DFT results

When CdSe (P63mc) is measured, the Poisson's ratio is 0.37, the longitudinal speed of sound is 3.57 km/s (single crystal, low temperature, resonant Brillouin scattering) and the Debye temperature is 180 K. When CdSe (hexagonal, class 6mm, P63mc) is measured, the transverse speed of sound is 1540 m/s (piezoelectrically stiffened shear mode v4D). With r²SCAN, we obtain for zinc-blende CdSe in F-43m a Poisson's ratio (Voigt–Reuss–Hill average) of 0.367, a longitudinal acoustic velocity (polycrystalline average) of 3.629 km/s, a transverse acoustic velocity v_T in polycrystalline form of 1.661 km/s and a Debye temperature from elastic constants of 181.6 K.

Calculations on Li2NbAsO6 in R3 with GGA-PBE yield a unit-cell parameter a of 5.098 Å and a c of 14.24 Å.

Calculations on a 2D sheet of Ge2SbInS5 in P3m1 (2 layers thick) with LDA (remark: doubtful) yield a valence band maximum below the vacuum level of 5.4 eV.

With GGA-PBE, we obtain for hcp Co(0001) in P6_3/mmc (film 13.9 angstroms in thickness) a magnetization M of 1.6 μB per atom.

With GGA-PBE, we obtain for the point defect Ge_In in In2S3 in R-3c (1 in every 12 substituted) (remark: doubtful: the moment doesn't fit the electron count, so bands are partly filled on this k-mesh) a total magnetization of the cell of 0.876 μB and a largest atomic spin magnetic moment of 0.165 μB.

With MACE-MPA-0+D3(BJ) (machine-learned potential), we obtain for WMoSe3Te in P2/m a formation energy per atom of -0.5 eV/atom.

In experiments on ZnS (F-43m), the band gap is 3.68 eV (zincblende, 300 K). Calculations on zinc-blende ZnS with PBE0@PBE yield a calculated lowest direct band-gap energy E_dir of 4.150 eV.

With WC, we obtain for ordered TiSi0.5Ge0.5(100) in C2/m (film 8.7 angstroms in thickness) (remark: doubtful: it includes the strain energy of another functional's geometry) a γ_surf of 1.2 J/m2.

Calculations on the point defect Ga_Si in ZrSiO4 in C2 (16.7% Ga doping) with r²SCAN yield a total magnetization of the cell of 1 μB and a largest atomic spin magnetic moment of 0.398 μB.

Calculations on Ru2SnSeS2(010) in Pc (film 18.1 angstroms in thickness) with GGA-PBEsol yield a work function of 4.4 eV.

Calculations on the (11-20) surface of LiFeN in P63mc (7.3 Å film) with GGA-PBEsol (remark: doubtful) yield an average nearest-neighbour interatomic distance of 1.850 Å, a separation of the film's two opposite outermost atomic planes of 6.166 Å and a shortest interatomic distance of 1.713 Å.

With LAK, we obtain for neutral vanadium on the Y site in zircon-type YVO4 (36-atom supercell, elemental reference states) (remark: doubtful: it includes the strain energy of another functional's geometry) a formation energy E_f of 5.0 eV.

Calculations on Na6AuCuO4 in Cmmm with GGA-PBE yield a volume of 18 A^3/atom.

With r²SCAN, we obtain for Ge substituting for Sb (site 2 of 5) in InAl4Sb5 in Cm (1 in 15) (remark: doubtful) a ΔE_sub of 1.0 eV.

With PET-OMat-S (machine-learned potential), we obtain for a neutral H interstitial in Cu3Ga in P63/mmc (24-atom cell, Ga-rich) a formation energy E_f of 0.8 eV.

Calculations on a neutral Nb-on-Si antisite (site 1 of 2) in TaNbSi2C4 in P3m1 (32-atom cell) with r²SCAN yield an average DOS within approximately ±0.4 eV of the Fermi level of 0.322 states/eV per atom.